Within rev-vdW-DF2, Ti₂SnS₃Se₃ [P3m1, trigonal] is found to have a heat of formation of -0.98 eV per atom.
CoPdS₂ [P6̄m2, hexagonal] was studied in LDA, where its heat of formation equals -0.37 eV per atom.
ordered PbS₀.₂₅Se₀.₅Te₀.₂₅ [P2/m, monoclinic] was studied in mBEEF (remark: doubtful: it includes the strain energy of another functional's geometry), where its heat of formation equals -0.48 eV per atom.
Within OFR2, PbCd₄S₃Se₂ [Imm2, orthorhombic] (remark: doubtful: it includes the strain energy of another functional's geometry) is found to have a heat of formation of -0.62 eV per atom.
YAuSnS3 [Cmcm] was studied in HSE06 (remark: doubtful: it includes the strain energy of another functional's geometry), where its heat of formation equals -1.11 eV per atom.
LaLuO3 [R-3c] was studied in SevenNet-l3i5+D3(BJ) (machine-learned potential), where its heat of formation equals -3.63 eV per atom.
In4GaSb5 [I-4] was studied in r2SCAN, where its heat of formation equals -0.24 eV per atom.
Within MACE-MPA-0 (machine-learned potential), Co₃PdPtNi₃ [Fmmm, orthorhombic] is found to have a heat of formation of -0.01 eV per atom.
Within MACE-MPA-0 (machine-learned potential), Sc4PdNi3 [R-3m] is found to have a heat of formation of -0.59 eV per atom.
Within OFR2, V₂Pt₆B [Fm3̄m, cubic] is found to have a heat of formation of -0.33 eV per atom.
Y₂Cu₃RhB₄C₂ [C222, orthorhombic] was studied in TM (remark: doubtful: it includes the strain energy of another functional's geometry), where its heat of formation equals -0.39 eV per atom.
Ni₇Sn [P6̄m2, hexagonal] was studied in AM05 (remark: doubtful: it includes the strain energy of another functional's geometry), where its heat of formation equals -0.04 eV per atom.
La₂Mn₃ZnSn₄ [P4̄m2, tetragonal] was studied in SevenNet-l3i5 (machine-learned potential) (remark: not the ground state), where its heat of formation equals -0.29 eV per atom.
PbHgZn₂Te₄ [P3m1, trigonal] was studied in r2SCAN+D3(BJ) (remark: doubtful: it includes the strain energy of another functional's geometry), where its heat of formation equals -0.33 eV per atom.
SnZrTi₂O₈ [P422, tetragonal] was studied in HSE06 (remark: doubtful: it includes the strain energy of another functional's geometry), where its heat of formation equals -2.84 eV per atom.
Within PET-OMat-S (machine-learned potential), Ca2Co3P [R-3m] is found to have a heat of formation of -0.20 eV per atom.
SnPt₃S₈ [P3̄m1, trigonal] was studied in r2SCAN+D3(BJ), where its heat of formation equals -0.52 eV per atom.
Within r2SCAN, ordered Pt₂AgIn₀.₅Ga₀.₅ [P4/mmm, tetragonal] is found to have a heat of formation of -0.36 eV per atom.
TlIBr6 [P-1] was studied in HSE06 (remark: doubtful: it includes the strain energy of another functional's geometry), where its heat of formation equals -0.33 eV per atom.
Hg₂Zn₅O₇ [I4̄m2, tetragonal] was studied in MACE-MPA-0+D3(BJ) (machine-learned potential), where its heat of formation equals -1.21 eV per atom.
Within PBEsol, Au₂InBi₃ [Amm2, orthorhombic] is found to have a heat of formation of 0.02 eV per atom.
Within PBEsol, Nb8CuNi3 [C2/m] is found to have a heat of formation of -0.08 eV per atom.
Within r2SCAN, TaAl₂ [Fddd, orthorhombic] is found to have a heat of formation of -0.10 eV per atom.
Within r2SCAN, WTiCrC₃ [P6̄m2, hexagonal] (P6̄m2 ordering, 14% unlike pairs) is found to have a heat of formation of -0.09 eV per atom.
Within OFR2, Hf₂MoIn [P4/mmm, tetragonal] is found to have a heat of formation of -0.26 eV per atom.
CuInSn₂O₆ [R3, rhombohedral] was studied in r2SCAN, where its heat of formation equals -1.58 eV per atom.
La₂Ni₄ZnAl₃ [P4̄m2, tetragonal] was studied in PBEsol, where its heat of formation equals -0.46 eV per atom.
Within PBEsol, ordered LaP₀.₈As₀.₂ [Immm, orthorhombic] is found to have a heat of formation of -1.55 eV per atom.
Ba₂Mg₃Sb₂O₂ [I4/mmm, tetragonal] was studied in rMS-RPBEl (remark: doubtful: it includes the strain energy of another functional's geometry), where its heat of formation equals -1.47 eV per atom.
Within MS2, ZrPd₂O₆ [P3̄1m, trigonal] is found to have a heat of formation of -1.59 eV per atom.
RuPt₂Ni₂Al₅ [P4mm, tetragonal] was studied in TM (remark: doubtful: it includes the strain energy of another functional's geometry), where its heat of formation equals -0.77 eV per atom.
CaBi₂ZrO₆ [R3, rhombohedral] was studied in MS2 (remark: doubtful: it includes the strain energy of another functional's geometry), where its heat of formation equals -2.38 eV per atom.